Relaxed structures from a DFT study of Ga on As's site near the interface of pseudomorphic In0.5Ga0.5As on InP(001)

They can include metastable forms and reference structures, such as a clean host or a free molecule. Learned potentials proposed many of the starting structures, and made any amorphous part.

A periodic cell (As55Ga25In72P40), relaxed in r2SCAN:
192
Lattice="11.8138 0 0 0 11.8138 0 0 0 35.5036" pbc="T T T"
As 4.391 1.532 0.777
As 10.294 1.526 0.761
As 1.546 4.297 0.766
As 7.455 4.294 0.772
As 4.382 7.442 0.76
As 10.301 7.421 0.783
As 1.535 10.211 0.761
As 7.462 10.201 0.765
Ga 2.96 2.914 2.244
Ga 8.875 2.897 2.242
In 0.009 5.834 2.231
In 5.914 5.867 2.196
Ga 2.953 8.821 2.226
Ga 8.879 8.814 2.244
In 0.005 11.77 2.212
In 5.937 11.772 2.207
As 1.607 1.417 3.693
As 7.536 1.41 3.706
As 10.237 4.339 3.716
As 4.316 4.407 3.683
As 1.606 7.328 3.68
As 7.528 7.309 3.676
As 4.314 10.313 3.658
As 10.22 10.313 3.697
In 5.921 2.912 5.134
Ga 8.877 5.829 5.143
Ga 2.953 5.865 5.149
In 0.006 8.814 5.146
In 5.912 8.814 5.1
Ga 2.988 11.784 5.143
In 11.807 2.825 5.221
Ga 8.869 11.75 5.204
As 4.328 1.45 6.617
As 1.586 4.389 6.61
As 7.525 4.361 6.617
As 4.353 7.322 6.583
As 10.205 7.322 6.577
As 1.647 10.288 6.58
As 7.469 10.277 6.606
As 10.258 1.302 6.766
Ga 3.023 8.834 8.022
Ga 2.964 2.939 8.068
Ga 8.869 2.89 8.11
In 5.912 5.84 8.075
In 11.795 5.874 8.061
Ga 8.863 8.787 8.059
In 5.93 11.798 8.093
In 0.141 11.583 8.278
As 4.287 4.424 9.542
As 10.211 4.416 9.549
As 1.628 7.375 9.468
As 7.45 7.358 9.516
As 4.313 10.333 9.545
Ga 9.96 10.348 9.53
As 1.623 1.5 9.557
As 7.473 1.491 9.591
In 0.192 8.974 10.929
Ga 3.005 0.061 11.009
In 11.802 2.945 11.023
In 5.907 3.007 11.035
Ga 2.951 5.922 11.01
Ga 8.85 5.944 10.964
In 5.919 8.876 11.015
Ga 8.843 0.002 11.082
As 10.219 7.544 12.33
As 4.324 1.529 12.506
As 10.186 1.521 12.514
As 1.557 4.484 12.464
As 7.502 4.508 12.481
As 4.303 7.405 12.472
As 7.413 10.405 12.535
As 1.627 10.45 12.506
Ga 2.93 3.009 13.922
Ga 8.857 3.028 13.934
In 11.794 6.026 13.894
Ga 2.958 8.895 13.928
Ga 8.838 8.933 13.894
In 5.866 0.058 14.031
In 11.785 0.065 13.986
In 5.897 5.953 13.976
As 1.588 1.56 15.416
As 7.505 1.569 15.421
As 4.295 4.443 15.41
As 10.211 4.51 15.378
As 1.582 7.465 15.399
As 7.51 7.466 15.394
As 10.201 10.347 15.409
As 4.274 10.351 15.443
Ga 8.855 0.051 16.838
Ga 2.941 5.949 16.833
Ga 8.851 5.968 16.84
Ga 2.923 0.046 16.86
In 5.896 2.999 16.922
In 11.801 3.035 16.887
In 5.91 8.907 16.909
In 11.799 8.906 16.915
As 4.354 1.415 18.335
As 10.27 1.438 18.313
As 1.537 4.577 18.331
As 7.445 4.579 18.328
As 4.359 7.325 18.319
As 10.264 7.328 18.338
As 1.522 10.476 18.343
As 7.449 10.483 18.331
In 5.898 0.034 19.94
In 11.796 0.05 19.937
In 2.942 2.99 19.891
In 8.851 2.992 19.886
In 5.896 5.945 19.936
In 11.804 5.944 19.942
In 2.947 8.894 19.887
In 8.851 8.901 19.895
P 1.465 1.531 21.393
P 7.374 1.531 21.389
P 4.433 4.438 21.389
P 10.339 4.435 21.391
P 1.468 7.437 21.391
P 7.371 7.437 21.391
P 4.433 10.341 21.39
P 10.338 10.351 21.391
In 2.947 0.024 22.85
In 8.851 0.027 22.854
In 5.901 2.978 22.891
In 11.806 2.978 22.895
In 2.947 5.931 22.852
In 8.853 5.931 22.851
In 5.9 8.884 22.894
In 11.808 8.889 22.89
P 4.424 1.485 24.344
P 10.33 1.486 24.348
P 1.482 4.455 24.347
P 7.389 4.455 24.346
P 4.423 7.392 24.347
P 10.331 7.394 24.343
P 1.482 10.362 24.346
P 7.388 10.362 24.347
In 5.903 0.011 25.826
In 11.81 0.011 25.826
In 2.95 2.964 25.825
In 8.856 2.965 25.826
In 5.904 5.917 25.826
In 11.81 5.919 25.825
In 2.95 8.871 25.825
In 8.857 8.871 25.825
P 1.478 1.48 27.3
P 7.385 1.48 27.3
P 4.434 4.433 27.3
P 10.342 4.433 27.299
P 1.478 7.387 27.3
P 7.385 7.386 27.299
P 4.434 10.34 27.299
P 10.341 10.34 27.3
In -0.001 2.95 28.779
In 5.907 2.951 28.779
In 2.953 5.904 28.78
In 8.86 5.903 28.778
In 0 8.857 28.779
In 5.906 8.857 28.778
In 2.953 11.811 28.779
In 8.86 11.811 28.78
P 4.43 1.474 30.253
P 10.338 1.472 30.256
P 1.488 4.411 30.253
P 7.395 4.412 30.253
P 4.431 7.381 30.254
P 10.337 7.38 30.252
P 1.489 10.318 30.253
P 7.394 10.318 30.253
In 0.002 5.89 31.711
In 5.911 5.89 31.713
In 0.005 11.794 31.715
In 5.909 11.798 31.711
In 2.957 2.937 31.752
In 8.863 2.937 31.754
In 2.957 8.845 31.754
In 8.862 8.841 31.751
P 1.481 1.43 33.209
P 7.385 1.429 33.209
P 4.446 4.429 33.21
P 10.351 4.43 33.21
P 1.478 7.335 33.207
P 7.387 7.335 33.211
P 4.445 10.339 33.21
P 10.353 10.328 33.208
In 0.005 2.923 34.663
In 5.912 2.923 34.667
In 2.957 5.877 34.713
In 8.867 5.876 34.721
In 0.002 8.82 34.668
In 5.914 8.834 34.663
In 2.961 11.787 34.72
In 8.869 11.78 34.71

A periodic cell (As55Ga25In72P40, charge +1, net moment 1 μB), relaxed in r2SCAN:
192
Lattice="11.8138 0 0 0 11.8138 0 0 0 35.5036" pbc="T T T"
As 4.377 1.542 0.773
As 10.282 1.536 0.758
As 1.534 4.307 0.765
As 7.444 4.3 0.769
As 10.286 7.433 0.777
As 4.369 7.452 0.761
As 1.525 10.218 0.758
As 7.443 10.211 0.766
Ga 2.95 2.925 2.236
Ga 8.862 2.904 2.232
In 5.902 5.874 2.184
In 11.81 5.85 2.216
Ga 2.938 8.831 2.222
Ga 8.862 8.822 2.233
In 5.913 11.78 2.201
In 11.808 11.78 2.198
As 1.596 1.423 3.687
As 7.52 1.415 3.698
As 4.303 4.419 3.681
As 10.219 4.361 3.705
As 1.591 7.338 3.681
As 7.51 7.319 3.671
As 4.29 10.324 3.669
As 10.208 10.322 3.686
In 5.907 2.919 5.119
Ga 8.858 5.844 5.134
Ga 2.942 5.878 5.144
In 5.893 8.819 5.092
In 11.796 8.823 5.136
In 11.808 2.861 5.186
Ga 8.851 11.75 5.183
Ga 2.961 11.796 5.152
As 4.319 1.459 6.614
As 1.58 4.4 6.609
As 7.503 4.376 6.606
As 4.327 7.343 6.588
As 10.193 7.331 6.58
As 1.603 10.293 6.602
As 7.461 10.276 6.599
As 10.234 1.346 6.718
Ga 2.997 8.846 8.038
Ga 8.866 2.92 8.084
Ga 2.965 2.954 8.06
In 5.895 5.853 8.059
In 11.787 5.883 8.056
Ga 8.832 8.778 8.066
In 5.915 11.79 8.075
In 0.116 11.713 8.233
As 4.297 4.424 9.539
As 10.213 4.417 9.543
As 7.441 7.342 9.521
As 1.611 7.375 9.481
As 4.311 10.331 9.543
Ga 9.99 10.336 9.499
As 1.637 1.519 9.57
As 7.492 1.476 9.556
Ga 3.002 0.043 11.007
In 0.002 2.971 11.024
In 5.913 2.991 11.038
Ga 2.961 5.92 11.023
Ga 8.847 5.926 10.964
In 0.168 8.918 11.006
In 5.918 8.871 11.007
Ga 8.869 0.08 11.103
As 10.211 7.491 12.368
As 4.334 1.507 12.495
As 10.226 1.536 12.53
As 1.579 4.479 12.476
As 7.506 4.488 12.48
As 4.317 7.401 12.475
As 1.628 10.436 12.508
As 7.471 10.387 12.489
Ga 2.949 2.996 13.931
In 0.002 5.999 13.928
Ga 2.972 8.884 13.938
Ga 8.854 8.917 13.914
In 11.805 0.05 14.008
In 5.901 0.051 14.011
Ga 8.858 3.028 13.953
In 5.904 5.941 13.983
As 1.606 1.552 15.421
As 7.519 1.554 15.42
As 4.308 4.432 15.412
As 10.223 4.492 15.393
As 1.597 7.459 15.408
As 7.516 7.453 15.398
As 4.307 10.341 15.424
As 10.213 10.336 15.415
Ga 2.953 5.939 16.846
Ga 2.951 0.038 16.858
Ga 8.867 0.038 16.852
In 0.002 3.018 16.906
In 5.905 2.988 16.93
Ga 8.861 5.96 16.852
In 5.919 8.894 16.922
In 11.812 8.896 16.929
As 4.368 1.405 18.338
As 10.28 1.424 18.319
As 1.548 4.569 18.336
As 7.456 4.567 18.328
As 4.369 7.314 18.324
As 10.274 7.32 18.342
As 1.544 10.47 18.336
As 7.457 10.473 18.334
In -0.001 0.039 19.942
In 2.953 2.982 19.9
In 8.862 2.984 19.896
In 5.907 5.934 19.944
In 2.957 8.887 19.897
In 8.861 8.893 19.905
In 5.91 0.025 19.951
In 0 5.936 19.952
P 1.474 1.524 21.394
P 7.383 1.524 21.391
P 4.442 4.431 21.391
P 10.347 4.429 21.393
P 1.476 7.431 21.392
P 7.379 7.429 21.392
P 4.441 10.335 21.393
P 10.35 10.344 21.39
In 2.954 0.017 22.857
In 8.861 0.02 22.859
In 0 2.971 22.901
In 5.908 2.971 22.898
In 2.954 5.925 22.858
In 8.86 5.925 22.857
In 0.002 8.882 22.896
In 5.907 8.877 22.9
P 4.428 1.482 24.346
P 10.335 1.482 24.349
P 1.487 4.451 24.347
P 7.393 4.451 24.347
P 4.428 7.388 24.348
P 10.336 7.39 24.344
P 1.487 10.358 24.348
P 7.394 10.358 24.346
In 0 0.007 25.829
In 5.907 0.007 25.828
In 2.954 2.961 25.828
In 8.86 2.961 25.829
In 0 5.915 25.828
In 5.907 5.914 25.829
In 2.953 8.868 25.828
In 8.861 8.868 25.827
P 1.478 1.479 27.3
P 7.385 1.479 27.301
P 4.435 4.432 27.3
P 10.342 4.433 27.3
P 1.478 7.386 27.3
P 7.385 7.386 27.299
P 4.434 10.339 27.3
P 10.341 10.339 27.3
In -0.001 2.949 28.779
In 5.906 2.95 28.778
In 2.953 5.904 28.779
In 8.859 5.903 28.778
In 5.906 8.857 28.777
In 11.813 8.857 28.778
In 2.952 11.811 28.779
In 8.86 11.81 28.78
P 4.426 1.477 30.252
P 10.334 1.475 30.255
P 1.485 4.414 30.253
P 7.391 4.414 30.253
P 4.427 7.383 30.254
P 10.333 7.382 30.252
P 1.485 10.321 30.253
P 7.391 10.32 30.253
In 2.952 2.94 31.748
In 8.858 2.939 31.749
In 5.905 5.892 31.709
In 11.811 5.892 31.706
In 2.952 8.847 31.749
In 8.857 8.844 31.747
In 5.905 11.8 31.706
In 11.812 11.797 31.711
P 1.473 1.435 33.208
P 7.377 1.433 33.208
P 4.438 4.434 33.21
P 10.344 4.436 33.208
P 1.47 7.34 33.206
P 7.379 7.34 33.211
P 4.437 10.344 33.208
P 10.343 10.335 33.209
In 5.904 2.928 34.658
In 11.811 2.93 34.655
In 2.949 5.883 34.707
In 8.858 5.88 34.712
In 5.904 8.838 34.656
In 11.807 8.827 34.659
In 2.952 11.792 34.712
In 8.857 11.786 34.705

A periodic cell (As55Ga25In72P40, charge +2), relaxed in r2SCAN:
192
Lattice="11.8138 0 0 0 11.8138 0 0 0 35.5036" pbc="T T T"
As 4.366 1.547 0.777
As 10.27 1.543 0.761
As 1.523 4.311 0.766
As 7.434 4.303 0.771
As 10.275 7.436 0.779
As 4.357 7.458 0.763
As 1.513 10.222 0.757
As 7.429 10.217 0.769
Ga 2.938 2.931 2.236
Ga 8.85 2.909 2.235
In 5.889 5.879 2.18
In 11.797 5.854 2.215
Ga 2.922 8.836 2.22
Ga 8.849 8.827 2.23
In 5.897 11.785 2.204
In 11.796 11.784 2.192
As 1.583 1.424 3.688
As 7.511 1.415 3.703
As 4.293 4.425 3.681
As 10.209 4.366 3.713
As 1.578 7.341 3.683
As 7.499 7.322 3.67
As 4.269 10.329 3.675
As 10.197 10.326 3.683
In 5.897 2.924 5.113
Ga 2.931 5.884 5.143
Ga 8.846 5.855 5.137
In 5.876 8.82 5.083
In 11.779 8.827 5.133
In 11.801 2.865 5.187
Ga 8.84 11.747 5.184
Ga 2.941 11.803 5.161
As 4.31 1.464 6.614
As 1.572 4.402 6.609
As 7.495 4.38 6.6
As 4.317 7.347 6.586
As 10.185 7.341 6.589
As 1.583 10.285 6.615
As 7.446 10.272 6.593
As 10.225 1.34 6.724
Ga 2.989 8.842 8.045
Ga 8.863 2.933 8.079
Ga 2.961 2.964 8.058
In 5.885 5.854 8.05
In 11.784 5.891 8.057
Ga 8.796 8.778 8.071
In 5.902 11.789 8.067
In 0.118 11.738 8.247
As 7.486 1.481 9.54
As 4.298 4.424 9.537
As 10.214 4.42 9.541
As 7.431 7.329 9.522
As 1.615 7.367 9.488
As 4.308 10.331 9.542
Ga 9.979 10.314 9.509
As 1.647 1.524 9.579
Ga 3.007 0.04 11.013
In 0.008 2.985 11.023
In 5.913 2.999 11.041
Ga 2.967 5.922 11.03
Ga 8.855 5.932 10.967
In 0.165 8.944 10.98
In 5.915 8.871 11.001
Ga 8.858 0.129 11.098
As 10.228 7.495 12.361
As 4.347 1.503 12.491
As 10.242 1.537 12.527
As 1.592 4.476 12.478
As 7.517 4.485 12.475
As 4.329 7.399 12.476
As 1.638 10.426 12.505
As 7.498 10.385 12.458
Ga 2.959 2.993 13.936
In 0.012 6.001 13.925
Ga 2.982 8.883 13.94
Ga 8.869 8.917 13.908
In 0.004 0.042 14.006
In 5.918 0.054 14.003
Ga 8.864 3.031 13.958
In 5.913 5.939 13.985
As 1.618 1.545 15.417
As 7.534 1.546 15.415
As 4.321 4.428 15.41
As 10.238 4.489 15.388
As 1.61 7.455 15.406
As 7.529 7.45 15.39
As 4.33 10.336 15.414
As 10.224 10.333 15.412
Ga 2.968 0.038 16.858
Ga 8.88 0.033 16.858
In 0.013 3.014 16.906
In 5.912 2.984 16.933
Ga 2.963 5.937 16.85
Ga 8.872 5.959 16.851
In 0.009 8.892 16.929
In 5.931 8.888 16.922
As 4.382 1.4 18.338
As 10.294 1.42 18.317
As 1.559 4.563 18.332
As 7.469 4.561 18.32
As 4.383 7.309 18.322
As 10.286 7.315 18.338
As 1.559 10.464 18.328
As 7.468 10.466 18.331
In 0.012 0.032 19.945
In 2.962 2.978 19.906
In 8.872 2.979 19.9
In 5.916 5.926 19.949
In 2.967 8.882 19.901
In 8.87 8.886 19.909
In 5.92 0.017 19.957
In 0.008 5.93 19.956
P 1.483 1.518 21.392
P 7.391 1.52 21.389
P 4.45 4.426 21.391
P 10.356 4.425 21.392
P 1.484 7.426 21.389
P 7.388 7.423 21.389
P 4.45 10.329 21.393
P 10.36 10.34 21.387
In 2.962 0.012 22.863
In 8.87 0.015 22.862
In 0.007 2.966 22.904
In 5.916 2.965 22.902
In 2.961 5.921 22.863
In 8.867 5.92 22.862
In 0.009 8.877 22.9
In 5.914 8.87 22.904
P 4.433 1.479 24.347
P 10.34 1.479 24.349
P 1.491 4.448 24.347
P 7.398 4.448 24.347
P 4.432 7.385 24.349
P 10.341 7.388 24.344
P 1.491 10.355 24.347
P 7.398 10.355 24.345
In 0.003 0.003 25.832
In 5.911 0.003 25.831
In 2.957 2.957 25.831
In 8.863 2.958 25.832
In 0.003 5.912 25.831
In 5.91 5.91 25.832
In 2.956 8.864 25.832
In 8.864 8.865 25.83
P 1.479 1.478 27.3
P 7.386 1.477 27.301
P 4.435 4.432 27.301
P 10.342 4.432 27.3
P 1.478 7.385 27.301
P 7.386 7.385 27.299
P 4.435 10.339 27.3
P 10.342 10.338 27.3
In 5.905 2.949 28.779
In 11.812 2.947 28.78
In 2.952 5.902 28.78
In 8.858 5.902 28.779
In 5.905 8.855 28.778
In 11.811 8.855 28.779
In 2.951 11.809 28.78
In 8.859 11.809 28.781
P 4.423 1.478 30.253
P 10.33 1.476 30.257
P 1.481 4.415 30.253
P 7.388 4.415 30.254
P 4.423 7.385 30.255
P 10.329 7.384 30.253
P 1.48 10.322 30.254
P 7.387 10.321 30.253
In 2.947 2.941 31.748
In 8.853 2.94 31.748
In 5.9 5.894 31.708
In 11.806 5.893 31.704
In 2.947 8.848 31.748
In 8.851 8.845 31.747
In 5.9 11.801 31.705
In 11.807 11.798 31.712
P 1.466 1.439 33.21
P 7.369 1.437 33.209
P 4.431 4.438 33.212
P 10.336 4.439 33.209
P 1.463 7.343 33.206
P 7.371 7.343 33.212
P 4.43 10.348 33.209
P 10.334 10.338 33.212
In 5.895 2.931 34.657
In 11.801 2.932 34.653
In 2.939 5.886 34.705
In 8.849 5.882 34.71
In 5.895 8.842 34.653
In 11.798 8.828 34.656
In 2.944 11.794 34.709
In 8.847 11.79 34.705

A periodic cell (As55Ga25In72P40, charge +3, net moment 1 μB), relaxed in r2SCAN:
192
Lattice="11.8138 0 0 0 11.8138 0 0 0 35.5036" pbc="T T T"
As 4.361 1.544 0.776
As 10.269 1.539 0.759
As 1.521 4.309 0.767
As 7.432 4.3 0.769
As 10.271 7.435 0.777
As 4.353 7.457 0.764
As 1.512 10.219 0.757
As 7.425 10.216 0.769
Ga 2.936 2.929 2.24
Ga 8.848 2.905 2.233
In 5.887 5.875 2.179
In 11.795 5.854 2.215
Ga 2.921 8.835 2.227
Ga 8.846 8.825 2.232
In 5.891 11.782 2.206
In 11.794 11.782 2.193
As 1.579 1.423 3.688
As 7.504 1.415 3.698
As 4.287 4.426 3.681
As 10.201 4.368 3.706
As 1.572 7.342 3.683
As 7.492 7.323 3.667
As 4.26 10.332 3.681
As 10.192 10.327 3.679
In 5.893 2.924 5.111
Ga 2.928 5.887 5.145
Ga 8.838 5.852 5.132
In 5.874 8.821 5.084
In 11.772 8.828 5.132
In 11.801 2.876 5.178
Ga 8.834 11.747 5.177
Ga 2.932 11.806 5.169
As 4.306 1.467 6.615
As 1.569 4.406 6.608
As 7.485 4.384 6.597
As 10.178 7.337 6.58
As 4.307 7.355 6.587
As 1.564 10.29 6.624
As 7.444 10.275 6.592
As 10.211 1.358 6.705
In 5.878 5.86 8.045
Ga 2.981 8.85 8.048
Ga 8.859 2.943 8.072
Ga 2.961 2.969 8.057
In 11.779 5.893 8.054
Ga 8.794 8.768 8.064
In 5.899 11.788 8.066
In 0.103 11.784 8.225
As 7.498 1.474 9.533
As 4.3 4.426 9.535
As 10.211 4.421 9.539
As 7.428 7.329 9.521
As 1.605 7.372 9.486
As 4.306 10.334 9.541
Ga 9.983 10.311 9.49
As 1.645 1.532 9.58
Ga 3.004 0.04 11.007
In 0.014 2.998 11.021
In 5.914 2.996 11.039
Ga 2.969 5.926 11.029
Ga 8.848 5.926 10.963
In 0.166 8.909 11.027
In 5.915 8.873 10.995
Ga 8.87 0.159 11.119
As 10.216 7.477 12.375
As 7.516 10.381 12.444
As 4.346 1.5 12.487
As 10.258 1.554 12.539
As 1.597 4.481 12.481
As 7.514 4.483 12.475
As 4.33 7.404 12.475
As 1.637 10.432 12.508
Ga 2.965 2.994 13.933
In 0.017 5.997 13.933
Ga 2.986 8.885 13.939
Ga 8.874 8.918 13.913
In 0.01 0.045 14.015
In 5.928 0.055 13.991
Ga 8.863 3.039 13.963
In 5.913 5.942 13.982
As 1.624 1.549 15.42
As 7.537 1.546 15.414
As 4.323 4.431 15.41
As 10.238 4.491 15.396
As 1.613 7.459 15.407
As 7.529 7.453 15.389
As 4.337 10.339 15.408
As 10.226 10.336 15.414
Ga 2.966 5.939 16.848
Ga 2.976 0.039 16.854
Ga 8.881 0.034 16.858
In 0.016 3.014 16.907
In 5.916 2.986 16.928
Ga 8.873 5.965 16.853
In 0.013 8.895 16.928
In 5.933 8.89 16.92
As 4.386 1.403 18.336
As 10.296 1.421 18.317
As 1.56 4.566 18.332
As 7.47 4.563 18.319
As 4.386 7.312 18.32
As 10.289 7.32 18.338
As 1.564 10.466 18.325
As 7.468 10.467 18.33
In 0.015 0.032 19.944
In 2.964 2.979 19.905
In 8.873 2.981 19.9
In 5.918 5.928 19.949
In 2.969 8.883 19.901
In 8.871 8.889 19.912
In 5.921 0.02 19.958
In 0.01 5.932 19.957
P 1.484 1.52 21.39
P 7.393 1.521 21.388
P 4.452 4.427 21.389
P 10.358 4.426 21.391
P 1.486 7.428 21.389
P 7.389 7.424 21.389
P 4.452 10.33 21.392
P 10.362 10.341 21.387
In 2.962 0.013 22.863
In 8.871 0.016 22.863
In 0.008 2.966 22.904
In 5.916 2.966 22.903
In 2.962 5.921 22.863
In 8.868 5.92 22.863
In 0.01 8.877 22.901
In 5.915 8.871 22.905
P 4.436 1.478 24.345
P 10.342 1.478 24.347
P 1.493 4.447 24.345
P 7.399 4.447 24.346
P 4.434 7.384 24.347
P 10.343 7.386 24.343
P 1.493 10.354 24.346
P 7.401 10.354 24.343
In 0.004 0.002 25.834
In 5.912 0.002 25.833
In 2.958 2.956 25.833
In 8.864 2.956 25.834
In 0.004 5.91 25.833
In 5.911 5.908 25.834
In 2.957 8.863 25.834
In 8.865 8.863 25.832
P 1.481 1.475 27.299
P 7.388 1.475 27.299
P 4.437 4.428 27.299
P 10.345 4.429 27.299
P 1.48 7.382 27.299
P 7.388 7.382 27.298
P 4.437 10.336 27.299
P 10.344 10.335 27.299
In -0.001 2.944 28.783
In 5.907 2.945 28.782
In 2.953 5.899 28.784
In 8.859 5.898 28.782
In -0.001 8.852 28.783
In 5.906 8.851 28.782
In 2.953 11.806 28.783
In 8.86 11.805 28.784
P 4.424 1.474 30.252
P 10.332 1.472 30.255
P 1.483 4.41 30.252
P 7.389 4.411 30.253
P 4.425 7.38 30.254
P 10.33 7.38 30.252
P 1.482 10.318 30.253
P 7.389 10.317 30.252
In 5.901 5.888 31.713
In 11.807 5.888 31.709
In 5.901 11.796 31.709
In 11.808 11.793 31.715
In 2.948 2.936 31.752
In 8.854 2.935 31.752
In 2.947 8.844 31.752
In 8.853 8.84 31.751
P 1.466 1.435 33.209
P 7.37 1.433 33.208
P 4.431 4.433 33.212
P 10.336 4.434 33.208
P 1.463 7.339 33.205
P 7.371 7.339 33.212
P 4.43 10.343 33.208
P 10.334 10.334 33.211
In 5.895 2.925 34.66
In 11.802 2.928 34.656
In 2.939 5.882 34.709
In 8.849 5.878 34.712
In 5.894 8.838 34.658
In 11.799 8.824 34.659
In 2.943 11.79 34.711
In 8.847 11.785 34.708

A periodic cell (As55Ga25In72P40, charge +4), relaxed in r2SCAN:
192
Lattice="11.8138 0 0 0 11.8138 0 0 0 35.5036" pbc="T T T"
As 4.357 1.546 0.776
As 10.268 1.539 0.755
As 1.521 4.31 0.767
As 7.432 4.304 0.768
As 10.27 7.439 0.776
As 4.353 7.459 0.765
As 1.519 10.221 0.761
As 7.422 10.219 0.768
Ga 2.939 2.929 2.241
Ga 8.848 2.901 2.227
In 5.889 5.875 2.18
In 11.798 5.855 2.213
Ga 2.93 8.832 2.235
Ga 8.847 8.828 2.229
In 5.891 11.782 2.204
In 11.797 11.781 2.19
As 1.575 1.428 3.684
As 7.492 1.424 3.692
As 4.28 4.435 3.68
As 10.192 4.375 3.693
As 1.569 7.349 3.683
As 7.486 7.334 3.664
As 4.26 10.341 3.692
As 10.188 10.335 3.674
In 5.887 2.93 5.109
Ga 8.829 5.848 5.119
Ga 2.927 5.893 5.146
In 5.883 8.827 5.097
In 11.769 8.835 5.123
In 11.806 2.895 5.162
Ga 2.926 11.812 5.172
Ga 8.826 11.754 5.161
As 4.3 1.473 6.614
As 1.566 4.414 6.607
As 7.469 4.401 6.595
As 10.179 7.327 6.558
As 4.294 7.375 6.589
As 1.543 10.3 6.629
As 7.458 10.291 6.605
As 10.184 1.396 6.676
In 5.871 5.881 8.044
Ga 8.822 8.749 8.043
Ga 2.958 2.975 8.055
Ga 8.84 2.963 8.068
In 11.773 5.892 8.052
Ga 2.967 8.867 8.052
In 5.896 11.796 8.069
In 0.084 0.039 8.165
As 7.494 1.483 9.533
As 4.296 4.435 9.531
As 10.201 4.428 9.537
As 7.435 7.348 9.52
As 1.593 7.379 9.483
As 4.299 10.342 9.539
Ga 9.972 10.334 9.48
As 1.628 1.54 9.58
Ga 2.989 0.042 10.999
In 0.006 3.013 11.024
In 5.903 2.998 11.038
Ga 2.964 5.929 11.026
Ga 8.831 5.92 10.963
In 5.914 8.885 10.994
Ga 8.892 0.184 11.117
In 0.157 8.852 11.076
As 10.192 7.456 12.399
As 7.526 10.391 12.431
As 4.333 1.499 12.482
As 1.596 4.488 12.483
As 7.498 4.485 12.478
As 4.325 7.413 12.469
As 1.615 10.44 12.501
As 10.257 1.576 12.552
Ga 2.96 2.995 13.931
In 0.012 5.988 13.945
Ga 2.975 8.89 13.932
Ga 8.862 8.926 13.918
In -0.001 0.052 14.021
In 5.927 0.058 13.979
Ga 8.85 3.048 13.969
In 5.902 5.949 13.982
As 7.53 1.546 15.414
As 1.621 1.551 15.421
As 4.317 4.432 15.409
As 10.228 4.49 15.405
As 1.61 7.461 15.406
As 7.521 7.456 15.389
As 4.333 10.343 15.399
As 10.221 10.338 15.417
Ga 2.961 5.94 16.848
Ga 2.974 0.041 16.853
Ga 8.874 0.035 16.86
In 0.009 3.012 16.911
In 5.911 2.987 16.926
Ga 8.868 5.971 16.859
In 0.01 8.897 16.928
In 5.923 8.892 16.917
As 4.387 1.402 18.336
As 10.294 1.415 18.319
As 1.558 4.563 18.33
As 7.468 4.561 18.318
As 4.384 7.31 18.32
As 10.29 7.321 18.339
As 1.565 10.464 18.324
As 7.463 10.464 18.329
In 0.015 0.028 19.947
In 2.964 2.977 19.906
In 8.873 2.98 19.904
In 2.969 8.882 19.905
In 8.87 8.888 19.914
In 5.92 0.018 19.961
In 0.01 5.93 19.96
In 5.917 5.927 19.951
P 1.488 1.514 21.389
P 7.397 1.516 21.388
P 4.455 4.422 21.389
P 10.361 4.421 21.392
P 1.49 7.422 21.389
P 7.392 7.419 21.389
P 4.455 10.325 21.392
P 10.366 10.335 21.387
In 2.965 0.008 22.865
In 8.875 0.011 22.865
In 0.013 2.961 22.906
In 5.92 2.962 22.904
In 2.967 5.916 22.866
In 8.872 5.916 22.866
In 0.013 8.871 22.904
In 5.918 8.867 22.908
P 4.442 1.471 24.345
P 10.349 1.472 24.348
P 1.5 4.44 24.345
P 7.406 4.439 24.346
P 4.441 7.377 24.348
P 10.349 7.379 24.344
P 1.5 10.347 24.347
P 7.408 10.347 24.344
In 2.965 2.949 25.835
In 8.871 2.949 25.836
In 0.011 5.902 25.835
In 5.918 5.901 25.837
In 2.965 8.856 25.837
In 8.872 8.856 25.834
In 0.011 11.808 25.837
In 5.919 11.808 25.835
P 1.489 1.467 27.299
P 7.396 1.467 27.3
P 4.445 4.421 27.3
P 10.352 4.42 27.301
P 1.488 7.374 27.3
P 7.396 7.374 27.299
P 4.446 10.328 27.301
P 10.352 10.328 27.3
In 0.008 2.934 28.786
In 5.915 2.937 28.785
In 2.962 5.891 28.786
In 8.868 5.89 28.785
In 0.007 8.844 28.785
In 5.915 8.842 28.785
In 2.962 11.798 28.786
In 8.868 11.797 28.786
P 4.432 1.468 30.254
P 10.338 1.465 30.257
P 1.49 4.404 30.253
P 7.396 4.405 30.255
P 4.433 7.373 30.256
P 10.338 7.374 30.253
P 1.489 10.312 30.253
P 7.397 10.311 30.254
In 0.002 5.88 31.711
In 5.909 5.88 31.717
In 0.003 11.785 31.717
In 5.909 11.787 31.712
In 2.957 2.93 31.754
In 8.862 2.928 31.755
In 2.955 8.837 31.753
In 8.862 8.832 31.754
P 1.47 1.432 33.209
P 7.372 1.431 33.209
P 4.434 4.43 33.215
P 10.341 4.431 33.209
P 1.467 7.337 33.206
P 7.375 7.337 33.213
P 4.434 10.339 33.209
P 10.339 10.331 33.214
In 5.9 2.919 34.663
In 11.808 2.924 34.656
In 2.944 5.878 34.711
In 8.854 5.874 34.712
In 5.899 8.832 34.658
In 11.809 8.82 34.663
In 2.948 11.787 34.711
In 8.852 11.781 34.707
